1. BaCaCu (I4mm): PET-OMAD-S (machine-learned potential) cell volume per atom 31.9 Å3/atom
2. Cs2HgClBr3 (No. 71), -0.5% isotropic strain within the (100) plane: r2SCAN calculated band-gap energy 1.60 eV
3. Ti2ZnCl4 (No. 12), under an applied pressure of 2 GPa: r²SCAN+rVV10 lattice parameter a 16.48 Å, b-axis length 3.151 Å, c lattice constant 5.778 Å, crystal density 3.353 g/cc, average nearest-neighbor distance 2.543 Å, mean Zn-site bond distance (CN = 10) 3.411 Å
4. LuZrF6 (No. 225): PBEsol ν (Hill average) 0.361
5. HfMoS3Te (No. 156): rev-vdW-DF2 cell volume per atom 21.2 Å3/atom
6. Cu2SiS2Te (Imm2): HSE06 calculated band-gap energy 1.55 eV
7. Au2HgGeTe4 (No. 121), [100] axis strained by +1%, remaining dimensions unchanged: r²SCAN+SOC DOS near E_F (about ±0.2 eV) 0.103 states/eV per atom
8. Cu3SbS4 (P-43m): r2SCAN DOS near E_F (about ±0.2 eV) 0.225 states/eV per atom